Ca2Ag2BiSb (Pmc21) by PBEsol => mixing enthalpy with respect to Pnma CaAgSb and Pnma CaAgBi 2.165 meV/atom